First-principles data

crystal	symmetry	case	method	density of states within about 0.4 eV of the Fermi energy [states/eV per atom]
Ti5S4	I4/m, #87	Cl replacing S, 1 out of 12	GGA-PBEsol	0.695